1. Be-alloyed rock-salt MgO containing 5 Be in place of Mg per 16 formula units, one special quasirandom structure, stress-free geometry, space group P1, pseudocubic a ≤ b ≤ c, mechanically clamped single domain at 0 K: r2SCAN+rVV10 with PBEsol's Born charges and ε∞ (remark: this method missed its lab check; r2SCAN+rVV10 misses the rise in permittivity seen in real (Be,Mg)O films) mean zero-frequency dielectric permittivity ε(0) 11.4, static dielectric constant along a 13.8, static dielectric constant along b 9.58, static permittivity εc 10.6
2. the gas-phase reaction MoO2Br2 + HOSiH2OSiH2OH → MoO2(OSiH2OSiH2OH)Br + HBr, second reactant: a molecular model of a pair of neighbouring silanols; surface modeled: silica: ωB97M-V//ωB97X-D3(BJ) (remark: another of the model's groups binds in the highest saddle, which may lie too low) Eckart tunnelling correction κ for the highest-energy TS at 100 °C 1.1, Eckart tunnelling correction κ for the highest-energy TS at 200 °C 1.1, Eckart tunnelling correction κ for the highest-energy TS at 300 °C 1, Eckart tunnelling correction κ for the highest-energy TS at 400 °C 1
3. gas-phase dissociative ionization e⁻ + RuCp → Ru⁺ + Cp + 2 e⁻: PBE0-D3(BJ)//ωB97X-D3(BJ) (remark: not checked against measurements; an atom's spin-orbit lowering may be too small) Eth (thermochemical, 0 K) 10.39 eV
4. perovskite-type CaTiO₃ in which zirconium replaces 2 of the titanium atoms in 8 formula units, disorder modeled by one quasirandom supercell at zero stress: PBEsol (remark: not checked against measurements) ΔEf w.r.t. 0.75 CaTiO₃ + 0.25 CaZrO₃ (both perovskite) 61.1 meV per formula unit
5. clean CoSi₂(111) with the surface stacking sequence Si/Co/Si, surface Co atom (bonded to 7 Si, and to Cl of the adsorbate; 0.5 Å below the adsorbate-free surface's top heavy atom) beside reacted SiH2Cl2 (split into ClH2Si (on Co and Si) and Cl (on Co and Si)), at a coverage of 0.91/nm²: r2SCAN ΔSCF on r2SCAN+rVV10 geometries (remark: its lab check passed, but had no case like this; its calibration, in a metal, may not carry over; other products may be lower) binding energy Eb of the cobalt 2p3/2 level with respect to the Fermi energy after calibration to one experimental line 778.25 eV
6. gaseous IrCp(SMe2), name: (cyclopentadienyl)(dimethyl sulfide)iridium: PBE0-D3(BJ)//ωB97X-D3(BJ) (remark: a ground state's spin is unsure) S–T gap E_triplet − E_singlet (without ZPVE) 0.12 eV
7. bare tungsten(110), reaction Hf(OiPr)4 → Hf(OiPr)3* + OiPr* (Hf(OiPr)4 = tetraisopropoxohafnium) at a full inhibitor layer of acetylacetone (enol) (bound by Hacac → C5H7O2* + ½ H2; 2.7 per nm²), 1.48 nm² supercell: r2SCAN+rVV10 (remark: an unconfirmed saddle) reacting Hf-O distance at the transition state 2.78 Å, reacting Hf-W distance at the transition state 4.39 Å, reacting O-W distance at the transition state 2.47 Å
8. gaseous Nb(NH2)⁺, quartet, cation of: amidoniobium: ωB97X-D3(BJ) zero point energy (ZPE) 0.655 eV
9. amorphous HfO2 on amorphous Al2O3, O atom (bonded to 3 Hf at 2.05 to 2.14 Å; 3.8 Å from the defect's centre; 4.1 Å into the amorphous HfO2 from the interface) at interstitial H (charge -1; 4.2 Å into the amorphous HfO2 from the interface) in a stack: HSE06 ΔSCF (remark: atoms' shifts narrowly missed their lab check; one small model of the interface; includes a wider rearrangement of the stack) O 1s core-level shift (CLS) referenced to the same atom in the defect-free cell -0.01 eV
10. transition state for the gas-phase ligand-exchange reaction GeH₄ + Zn(C₂H₅)₂ → GeH₃CH₂CH₃ + ZnH(C₂H₅), on the singlet potential energy surface: ωB97X-D3(BJ) d(Ge–H) of the breaking bond 1.88 Å, bond order (Mayer) of the Ge–H bond undergoing cleavage 0.32, d(Zn–C) of the breaking bond 2.15 Å, bond order (Mayer) of the Zn–C bond undergoing cleavage 0.55, r_Ge–C (forming bond) 2.40 Å, Mayer bond index for the forming Ge-C bond 0.44
11. a free-standing (-111) film of 5 cation layers cut from monoclinic (P21/c) Hf0.5Zr0.5O2, Hf and Zr in alternate planes, with 2 × (O replaced by 2 F) on each face per 44 Å² cell: r2SCAN+rVV10 (remark: not checked against measurements; the k-mesh can miss a band edge) E_vac − E_VBM at the surface with the higher E_vac 9.18 eV, ionization potential (IP) at the face with the lower vacuum level 8.31 eV, electron affinity of the surface with the higher vacuum level 4.84 eV, E_vac − E_CBM on the side where the vacuum level is lower 3.97 eV, calculated E_gap (counting any surface states) 4.34 eV
12. gas-phase dissociation HfCpBr2 → HfBr2 + Cp: PBE0-D3(BJ)//ωB97X-D3(BJ) (remark: not checked against measurements) dissociation energy at 0 K 4.73 eV
13. GaAs (gallium arsenide) (F4̄3m, cubic), [111] tensile test under a steady hydrostatic tensile preload of 2 GPa, otherwise free to deform, stress and strain zeroed after preloading: r2SCAN (remark: on a k-mesh that may miss the band edges) calculated band gap at 12.5% tensile strain 0.00 eV, calculated band gap at 13.8% tensile strain 0.00 eV, calculated band gap at 15% tensile strain 0.00 eV, calculated band gap at 17.5% tensile strain 0.30 eV
14. freestanding ZrO₂ membrane with (001) faces and 6 cation layers, derived from the tetragonal P42/nmc polymorph, bare surfaces, 1 × 2 lateral supercell, indices for lattice parameters 3.6, 3.6 and 5.2 Å: r2SCAN+rVV10 (remark: not checked against measurements; the k-mesh can miss a band edge) IP (average of both sides) 7.60 eV, depth of the conduction band minimum below the vacuum level, averaged over both faces 3.69 eV, calculated E_gap (counting any surface states) 3.92 eV
15. gas-phase ligand exchange SiH3N(CH3)2 + AlI3 → SiH3I + Al(N(CH3)2)I2: ωB97X-D3(BJ) ΔrS(298 K, 1 bar) -9.0 J/(mol K), reaction zero-point energy change ΔE_ZPE -0.2 kJ mol⁻¹
16. conversion of SiH₂(CH₃)(SiH₂OH) and H₂O₂ to SiH₂(CH₃)(OSiH₂OH) and H₂O in an aqueous medium, 1 M undissociated species in pure water, implicit solvent only: r2SCAN-D4/SMD//B3LYP-D4 (remark: checked against only a few measurements) ΔG_rxn at 25 °C -538.4 kJ mol⁻¹